DFT results

SrScIn, (100) surface slab, about 7 Å thick (on the ordered crystal's own axes), with Al for the outermost In / r2SCAN / density of states within about 0.2 eV of the Fermi energy 0.914 states/eV per atom